Calculated properties

alpha-cristobalite SiO<sub>2</sub> (101) surface carrying 4.9 × 10¹⁴ single silanols/cm², band of the Si-O stretch of OH bonded to Si (mixed with the motion of the slab's own bonds; bend of OH bonded to Si; 7 modes per cell) at the reacting site after the step Sn-O-H* + HfCl4 → Sn-O-HfCl3* + HCl (earlier: SnCl4 binds at O-H and loses Cl as HCl, then H2O replaces the grafted group's Cl with OH, releasing HCl (three times)), 1.6 nm² cell
functional: rev-vdW-DF2
remark: such values missed their lab check in r2SCAN+rVV10; the product may have lower forms
intensity-weighted harmonic frequency ΣI_iω_i/ΣI_i: 932 cm⁻¹